tetragonal Ag3Zr2 in P4/nmm / DFT-r2SCAN / average DOS within approximately ±0.2 eV of the Fermi level 0.600 states/eV per atom
Cu2CdSiSTe3 in Cm / DFT-HSE06 / V/N 25.8 Å³/atom
hexagonal rhodium monoboride (RhB) in P-6m2 / DFT-PBEsol / average DOS within approximately ±0.2 eV of the Fermi level 0.320 states/eV per atom / mean carrier speed at the Fermi energy 3.197 10⁵ m/s / direction-averaged ωp 3.298 eV / ħω_p,ab 3.558 eV / (ρλ)_avg over directions 16.75 10⁻¹⁶ Ω m² / ρλ figure of merit for basal-plane transport 14.47 10⁻¹⁶ Ω m²
SrBeSbH in P3m1, +3% uniaxial strain along [0001] / DFT (LDA) / lowest optical phonon frequency at Γ (imaginary shown as negative) 123.9 cm-1
rhombohedral AgCa2LiBr6 in R3, +4.5% axial strain in the [1-100] direction / DFT-PBEsol / elastic strain energy 3.581 meV/atom / longitudinal stress in uniaxial tension (+) or compression (−) 0.916 GPa
ScAgAu in I4mm / DFT-PBEsol / calculated band gap Eg 0.00 eV
ZrNbZn in I4mm / DFT-PBEsol / calculated band gap Eg 0.00 eV
tetragonal Pt2RhSc in P4/mmm / DFT-r2SCAN / formation energy from the elements -0.99 eV/atom
RbAuS2 in P4/mbm / DFT-r2SCAN / cell length a 7.778 Å / cell parameter along the c axis 3.546 Å / ρ 5.365 g/cc / average nearest-neighbor distance ⟨dNN⟩ 2.646 Å / average nearest-neighbor distance around S (CN = 2) 2.369 Å
monoclinic K2N2Cl in C2/m / HSE12s / V/N 24.0 Å³/atom
orthorhombic AlV2 in Cmcm, (010)-plane biaxial strain: +3% / DFT-PBEsol / average DOS within approximately ±0.2 eV of the Fermi level 1.034 states/eV per atom / elastic strain energy 13.15 meV/atom / mean in-plane stress σ∥ (positive = tensile) 5.000 GPa
tetragonal Cu3Mg2Ca in P4/mmm / rMS-RPBEl / formation energy from the elements -0.02 eV/atom
Ba2CaS3 in Immm / GLLB-SC (remark: doubtful) / mh* (harmonic average over directions) 0.705 m₀
orthorhombic CuRuNbHf in Pmmm / DFT-PBEsol / lowest optical phonon frequency at Γ (imaginary shown as negative) -66.37 cm-1
tetragonal Sn2AuCuSb2 in P-4m2 / DFT-PBEsol / calculated band gap Eg 0.00 eV
hexagonal GaZn2Cu in P6_3/mmc, keeping the RhZn2Ga lattice / DFT-HSE06 / average DOS within approximately ±0.2 eV of the Fermi level 0.289 states/eV per atom